Computed values

wurtzite aluminum nitride [P63mc], Si_{Al}-Ge_{Al} associate, charge -2
functional: DFT (r2SCAN)
remark: such values missed their lab check, which had only other elements
initial-state shift in Al 2p core-electron binding energy (ΔCEBE) from its perfect-crystal value, for a single atom 3.8 Å from the defect center: -1.02 eV
initial-state shift in Al 2p core-electron binding energy (ΔCEBE) from its perfect-crystal value, for a single atom 3.9 Å from the defect center: -1.04 eV
initial-state EB(defective) − EB(pristine) for Al 2p, averaged over 2 atoms 4.2 Å from the defect center: -0.35 eV
initial-state EB(defective) − EB(pristine) for Al 2p, averaged over 2 atoms 4.4 Å from the defect center: -0.96 eV
initial-state shift in Al 2p core-electron binding energy (ΔCEBE) from its perfect-crystal value, for a single atom 4.6 Å from the defect center: -0.52 eV

B3 aluminum arsenide, V_{As}-C_{As} associate, charge +2
functional: DFT (r2SCAN)
remark: such values missed their lab check, which had only other elements; one k-point can split like atoms by about 0.3 eV
initial-state shift in Al 2p core-electron binding energy (ΔCEBE) from its perfect-crystal value, for a single atom 1.6 Å from the defect center: 0.92 eV
initial-state EB(defective) − EB(pristine) for Al 2p, averaged over 2 atoms 2.9 Å from the defect center: 0.51 eV
initial-state EB(defective) − EB(pristine) for Al 2p, averaged over 2 atoms 3.7 Å from the defect center: 1.15 eV
initial-state shift in Al 2p core-electron binding energy (ΔCEBE) from its perfect-crystal value, for a single atom 3.9 Å from the defect center: 0.33 eV
initial-state shift in Al 2p core-electron binding energy (ΔCEBE) from its perfect-crystal value, for a single atom 4.9 Å from the defect center: 1.20 eV

α-Al2O3 [R-3c], Zn on Al's site next to Zr on Al's site, charge 0
functional: DFT (r2SCAN)
remark: such values missed their lab check, which had only other elements
initial-state shift in Al 2p core-electron binding energy (ΔCEBE) from its perfect-crystal value, for a single atom 2.8 Å from the defect center: -0.09 eV
initial-state EB(defective) − EB(pristine) for Al 2p, averaged over 2 atoms 2.9 Å from the defect center: -0.09 eV
initial-state EB(defective) − EB(pristine) for Al 2p, averaged over 2 atoms 3.0 Å from the defect center: 0.03 eV